With DD-PBE0 on HSE06 geometries, we obtain for Y on La's site next to Y on La's site in hexagonal La2O3 [P-3m1] (charge -1, spin 1/2, about C1 symmetry, nucleus: La with 7 O at 2.35 to 2.89 Å, with the most spin) (remark: the defect's images may have set the spin's place; the isotropic part lacks core polarization) a ¹³⁹La Fermi contact hyperfine coupling of -6.74 MHz and a lanthanum-139 axial hyperfine parameter b (with A∥ = a + 2b) of 6.18 MHz.
With HSE06, we obtain for the lanthanum–tantalum complex (LaHf–TaHf) in monoclinic HfO₂ (charge -1, spin 1/2, about C1 symmetry, nucleus: La with 7 O at 2.25 to 2.45 Å, part of the defect, 3.35 Å from the atom with the most spin) (remark: hardly checked against measurements for such a metal; the isotropic part lacks core polarization) a ¹³⁹La Fermi contact hyperfine coupling of 0.59 MHz and a lanthanum-139 axial hyperfine parameter b (with A∥ = a + 2b) of 0.49 MHz.
With DD-PBE0 on HSE06 geometries, we obtain for La on Al's site next to interstitial Cu in alpha-Al2O3 [R-3c] (charge 0, spin 1/2, about C1 symmetry, nucleus: La with 9 O at 2.15 to 2.95 Å, part of the defect, 2.78 Å from the atom with the most spin) (remark: hardly checked against measurements for such a metal; this charge is never the stable one; the isotropic part lacks core polarization) a ¹³⁹La Fermi contact hyperfine coupling of 125 MHz and a lanthanum-139 axial hyperfine parameter b (with A∥ = a + 2b) of 20.3 MHz.
Calculations on the lanthanum–scandium complex (LaZr–ScHf) in HfZrO₄ [#7] (polar orthorhombic phase, Hf and Zr in alternate (001) planes, charge -1, spin 1/2, about C1 symmetry, nucleus: La with 8 O at 2.30 to 2.93 Å, part of the defect, 2.31 Å from the atom with the most spin) with DD-PBE0 on HSE06 geometries (remark: this charge is never the stable one; the isotropic part lacks core polarization) yield a ¹³⁹La Fermi contact hyperfine coupling of 132 MHz and a lanthanum-139 axial hyperfine parameter b (with A∥ = a + 2b) of 48.7 MHz.
Calculations on the lanthanum–silicon complex (LaHf–SiHf) in zircon-type HfSiO₄ (charge -2, spin 1/2, about C1 symmetry, nucleus: La with 8 O at 2.29 to 2.46 Å, part of the defect, 3.29 Å from the atom with the most spin) with r²SCAN on HSE06 geometries (remark: the isotropic part lacks core polarization) yield a ¹³⁹La Fermi contact hyperfine coupling of 6.84 MHz and a lanthanum-139 axial hyperfine parameter b (with A∥ = a + 2b) of 0.84 MHz.